Compound	Space group	Theory	Remark	Result
ordered Bi2Te1.5Se1.5	#160	r2SCAN with spin–orbit coupling	The undoped crystal's own electrons and holes change the coefficient by 10 μV/K or more up to 10¹⁹ per cm³ at 300 K, up to 10²⁰ at 600 K and up to 10²⁰ at 900 K, and the second set's often at heavier doping and lower temperature too. Those values, of which some even have their sign reversed, hang on the gap, and on giving electrons and holes the same relaxation time. r2SCAN usually makes a gap too narrow. HSE06 gives these bands a gap of 0.17 eV	undoped carriers of each sign (300 K) 1.2e+18 per cm³; undoped carriers of each sign (600 K) 1.3e+19 per cm³; undoped carriers of each sign (900 K) 3.5e+19 per cm³
SnAg2Te2S	#36	HSE06 with spin–orbit coupling	-	undoped carriers of each sign (300 K) 4.3e+14 per cm³; undoped carriers of each sign (600 K) 1.8e+17 per cm³; undoped carriers of each sign (900 K) 1.9e+18 per cm³
dicopper tin trisulfide	#36	HSE06 with spin–orbit coupling	-	undoped carriers of each sign (600 K) 2.3e+16 per cm³; undoped carriers of each sign (900 K) 5.2e+17 per cm³
BaSi7P10	#1	r2SCAN with spin–orbit coupling	The undoped crystal's own electrons and holes change the coefficient by 10 μV/K or more up to 10¹⁸ per cm³ at 900 K, and the second set's often at heavier doping and lower temperature too. Those values hang on the gap, and on giving electrons and holes the same relaxation time. r2SCAN usually makes a gap too narrow. HSE06 gives these bands a gap of 1.38 eV	undoped carriers of each sign (600 K) 6.2e+15 per cm³; undoped carriers of each sign (900 K) 3.5e+17 per cm³
AgBSe2	#2	HSE06 with spin–orbit coupling	-	undoped carriers of each sign (900 K) 2.7e+15 per cm³
AgXe2F10P	#140	r2SCAN with spin–orbit coupling	-	undoped carriers of each sign (900 K) 1.3e+16 per cm³
Ga2SrTe4	#97	HSE06 with spin–orbit coupling	-	undoped carriers of each sign (600 K) 1.8e+16 per cm³; undoped carriers of each sign (900 K) 3.7e+17 per cm³
NiLiH3	#221	r2SCAN with spin–orbit coupling	The undoped crystal's own electrons and holes change the coefficient by 10 μV/K or more up to 10²¹ per cm³ at 300 K, up to 10²¹ at 600 K and up to 10²¹ at 900 K, and the second set's often at heavier doping and lower temperature too. Those values, of which some even have their sign reversed, hang on the overlap, and on giving electrons and holes the same relaxation time. r2SCAN can close a real gap. HSE06 gives these bands no gap	undoped carriers of each sign (300 K) 1.1e+22 per cm³; undoped carriers of each sign (600 K) 1.1e+22 per cm³; undoped carriers of each sign (900 K) 1.1e+22 per cm³
ordered BeGeAs1.5P0.5	#5	HSE06 with spin–orbit coupling	-	undoped carriers of each sign (600 K) 1.7e+14 per cm³; undoped carriers of each sign (900 K) 2.2e+16 per cm³
BaSrAuSb	F-43m	HSE06 with spin–orbit coupling	-	undoped carriers of each sign (600 K) 2.7e+16 per cm³; undoped carriers of each sign (900 K) 8.8e+17 per cm³
chalcopyrite silver indium selenide	#122	r2SCAN with spin–orbit coupling	The undoped crystal's own electrons and holes change the coefficient by 10 μV/K or more up to 10¹⁸ per cm³ at 600 K and up to 10¹⁹ at 900 K, and the second set's often at heavier doping and lower temperature too. Those values, of which some even have their sign reversed, hang on the gap, and on giving electrons and holes the same relaxation time. r2SCAN usually makes a gap too narrow. HSE06 gives these bands a gap of 0.90 eV	undoped carriers of each sign (300 K) 1.8e+15 per cm³; undoped carriers of each sign (600 K) 2.5e+17 per cm³; undoped carriers of each sign (900 K) 1.9e+18 per cm³
Pt3Ba2O8	#12	r2SCAN with spin–orbit coupling	The undoped crystal's own electrons and holes change the coefficient by 10 μV/K or more up to 10¹⁸ per cm³ at 900 K, and the second set's often at heavier doping and lower temperature too. Those values hang on the gap, and on giving electrons and holes the same relaxation time. r2SCAN usually makes a gap too narrow. HSE06 gives these bands a gap of 2.56 eV	undoped carriers of each sign (600 K) 5.2e+15 per cm³; undoped carriers of each sign (900 K) 4.7e+17 per cm³